{"compound": "a-SiO2 with 4.1 F atoms/nm²", "system": "etch step (*O)3SiF + HF(g) → (*O)2SiF2 + *OH (HF breaking the Si-O back bond), at the silicon atom that originally has one 1.56 Å Si-F bond and 1.61, 1.62 and 1.64 Å Si-O bonds, losing the 1.64 Å bond, 1.45 nm² per cell", "method": "HSE06-D3(BJ)//r2SCAN+rVV10", "remark": "not checked against measurements; one patch of a glass that a learned potential made; one site of one small amorphous model; the surface is metastable, as it has a lower form", "energy of adsorption before reaction (negative = favourable) [eV]": -0.26, "product energy relative to the separated reactants [eV]": -1.19, "energy of reaction from isolated reactants to product at the most favorable site sampled [eV]": -1.34}